First-principles data

PtNiH₆ (space group #148) | r2SCAN meta-GGA (remark: without LO-TO splitting) | maximum zone-center phonon frequency (no LO-TO splitting) 2097 cm^-1
Al4S4TeSe (space group Cm), -4.5% biaxial strain in the (100) plane, other dimensions held | rVV10 | E(ε) − E(0) 47.44 meV atom⁻¹ | average in-plane normal stress (+ tensile, − compressive) -7.975 GPa
RhIr₂Fe (space group #119) | DFT (PBEsol) | enthalpy of formation 0.0 eV/atom
MoSiB₄ (space group #71) | PET-OMat-S (machine-learned potential) | lowest Γ-point phonon frequency excluding acoustic modes (imaginary reported as negative) -144.3 cm^-1
Ge₂Si₂C (space group #160), +2.4% biaxial strain in the (0001) plane, other dimensions held | SCAN | calculated band gap Eg 0.0 eV
SnCuLa₃Se₇ (space group #173), -4.5% uniaxial strain along [11-20], other dimensions held | DFT (PBEsol) | E(ε) − E(0) 16.38 meV atom⁻¹ | applied uniaxial stress (σ > 0 for tension) -4.733 GPa
MnSrCs₂I₄Br₂ (space group #139) | DFT (PBEsol) (remark: doubtful: the cell and its end members may not have kept one structure) | alloy formation enthalpy from the Fm3̄m parent compounds Cs₂SrMnBr₆ and Cs₂SrMnI₆ 1.448 meV atom⁻¹
In4SbPBi2 (space group I-4) | HSE06 hybrid DFT | enthalpy of formation -0.1 eV/atom
BiPt₂Sc₂Sb (space group #115) | r2SCAN meta-GGA | B0 117 GPa
HfIrRhSn (space group I-4m2) | PET-OMAD-S (machine-learned potential) | shear modulus (VRH average) 82.33 GPa | isotropic Young's modulus in the Voigt–Reuss–Hill (VRH) scheme 217.1 GPa | stiffness matrix element C11 272.0 GPa | stiffness matrix element C12 162.5 GPa | stiffness matrix element C13 156.4 GPa | stiffness matrix element C33 303.9 GPa
SiF3 (space group Fm-3m) | r2SCAN meta-GGA | atomic volume 15 Å³ per atom
BiCa₄SeSI (space group #119) | MS-PBEl (remark: doubtful: the cell and its end members may not have kept one structure) | alloy formation enthalpy from the I4/mmm parent compounds Ca₄BiSe₂I and Ca₄BiS₂I -2.276 meV atom⁻¹
MoN (space group P63/mmc), +0.5% uniaxial strain along [0001] | r2SCAN meta-GGA | average Poisson strain -0.132 %
WTiS₂Se₂ (space group #164), at 6 GPa | r²SCAN+D3(BJ) | cell parameter a 3.303 Å | c-axis lattice parameter 11.26 Å | theoretical density 7.087 g/cm^3 | average nearest-neighbor distance 2.449 Å | average distance from the W site to its 6 nearest neighbors 2.412 Å
Rb2LiIrBr6 (space group P-3m1) | HSE06 hybrid DFT (remark: doubtful) | harmonic mean of the directional hole effective masses 2.138 mₑ
Al₂Na₆As₃P (space group #8) | DFT (PBEsol) | enthalpy of formation -0.5 eV/atom